Simulation summary

Within r²SCAN, Mn<sub>3</sub>FeAl<sub>4</sub> (space group P4/mmm, no. 123) is found to have a calculated density of 5.01 g/cc, a decomposition energy (negative if stable) of 14 meV/atom, an energy of cohesion of 3.89 eV atom⁻¹ and an electronic density of states at the Fermi level N(E<sub>F</sub>) of 0.48 per eV per atom.

CaPrCdSbO6 (space group Pc) was studied in r²SCAN, where its calculated density equals 6.34 g/cc and its decomposition energy (negative if stable) equals -3 meV/atom.